Compound & Space group & Case & Functional & Remark & Result \\
\hline
orthorhombic CrAgNi2 & F222 & - & MACE-MPA-0 (machine-learned potential) & - & volume per atom 13.4 Å^3/atom \\
P2O2Te & I4/mmm & - & GGA-PBEsol & without LO-TO splitting & highest Γ-point phonon frequency 427 1/cm \\
Mo3GeSi5 & I4mm & +2% biaxial strain in the (110) plane & r²SCAN & - & density of states within about 0.2 eV of the Fermi energy 0.080 states/eV per atom; ΔE vs. the undeformed cell 17.15 meV per atom; mean in-plane normal stress in the tension-positive convention 9.645 GPa \\
C15b MgYNi4 & - & +1% uniaxial strain along [110] & r²SCAN & - & mass per unit volume 6.885 g/cm³; avg. NN distance r_NN 2.571 Å; minimum first-shell distance around Mg 2.852 Å; maximum first-shell Mg–neighbour separation r_max 3.015 Å; average Poisson strain -0.297 % \\
tetragonal Sr2SH2 & I4/mmm & - & GGA-PBEsol & without LO-TO splitting & highest Γ-point phonon frequency 961 1/cm \\
tetragonal PdCu2Al3 & P4/mmm & +0.8% biaxial strain in the (001) plane & LDA & - & density of states within about 0.2 eV of the Fermi energy 0.253 states/eV per atom \\
orthorhombic Hf2TiFe4Ge4 & Immm & - & MACE-MPA-0 (machine-learned potential) & - & Voigt–Reuss–Hill shear modulus 65.53 GPa; E_Hill 172.4 GPa; Poisson's ratio (Hill) 0.315; polycrystalline longitudinal elastic wave velocity v_l 5.079 km s⁻¹; transverse acoustic velocity v_T in polycrystalline form 2.638 km s⁻¹; θ_D from the mean sound velocity 358.6 K \\
tetragonal HfZrIr2Co2In2 & P-4m2 & - & MGGAC & - & density of states within about 0.2 eV of the Fermi energy 0.306 states/eV per atom; degree of spin polarisation around E_F 86.59 %; largest local spin magnetic moment μ_spin 1.433 Bohr magnetons \\
hexagonal delafossite YCuO2 & - & +2.4% biaxial strain in the (10-10) plane, other dimensions held & MVS & - & electron effective mass m* 0.72 m₀ \\
orthorhombic MgZnSe2 & Pmn21 & - & PET-MAD-S 1.6 (machine-learned potential) & - & relative energy E_rel (reference: Pmc21 ordering) -0.271 meV per atom \\
orthorhombic CsRbF4 & Cmmm & - & r²SCAN & - & density of states within about 0.4 eV of the Fermi energy 0.722 states/eV per atom \\
Y4Hf2As5P & Cm & -1.2% uniaxial strain along [010] & r²SCAN & - & maximum first-shell Y–neighbour separation r_max 2.893 Å; average Poisson strain 0.310 % \\